Formula & Space group & Case & measured & Method & Remark & E_surf [J m-2] \\
\hline
ZrNiSn half-Heusler(110) surface & - & 8.6-Å-thick slab & - & LDA & - & 2.2 \\
Cd3SSe2 & Imm2 & (100) surface, 8.6 Å film & - & Stillinger-Weber (force field) & - & 0.8 \\
RuAl2 & I4/mmm & (110) surface, 4.5 Å film & - & LDA & doubtful: it includes the strain energy of another functional's geometry & 2.2 \\
columbite TiO₂(001) surface & - & 9.8-Å-thick slab & TiO2 (rutile, P42/mnm): mean surface energy 2.2 J/m² (anhydrous surface) & PBEsol & - & 1.2 \\
C54 TiGe₂(010) surface & - & 10.7-Å-thick slab & - & rev-vdW-DF2 & doubtful: it includes the strain energy of another functional's geometry & 1.5 \\
L10 NiCu & P4/mmm & (110) surface, 10.5 Å film & - & LDA & doubtful: it includes the strain energy of another functional's geometry & 2.5 \\
PtCoO₂ delafossite(112̄0) surface & - & 4.2-Å-thick slab & - & r2SCAN+rVV10 & doubtful: it includes the strain energy of another functional's geometry & 2.4 \\
Sc₃InAlN₅(010) surface & Imm2, orthorhombic & 4.5-Å-thick slab & - & PET-OMat-S (machine-learned potential) & - & 0.9 \\
Na₃Sn(100) surface & I4/mmm, tetragonal & 4.8-Å-thick slab & - & PBEsol & - & 0.3 \\
ordered Sb₂S₁.₅Te₁.₅(010) surface & C2/m, monoclinic & 4.1-Å-thick slab & - & LDA & - & 0.3 \\
NiAg & P-6m2 & (11-20) surface, 5.4 Å film & - & PET-OMat-S (machine-learned potential) & - & 1.2 \\
L12 ScAl₃(111) surface & - & 11.8-Å-thick slab & - & PBE & doubtful: it includes the strain energy of another functional's geometry & 1.3 \\
Ni₃Te₂(010) surface & P2₁/m, monoclinic & 3.7-Å-thick slab & - & PBEsol & - & 0.9 \\
ordered Ga₀.₅Al₁.₅O₃(112̄0) surface & R3̄, rhombohedral & 4.8-Å-thick slab & - & PBEsol & - & 1.4 \\
NbW₂(100) surface & Fmmm, orthorhombic & 4.8-Å-thick slab & - & r2SCAN & doubtful: it includes the strain energy of another functional's geometry & 3.6 \\
chalcopyrite CuInTe₂(110) surface & - & 6.5-Å-thick slab & - & PBEsol & doubtful: it includes the strain energy of another functional's geometry & 0.4 \\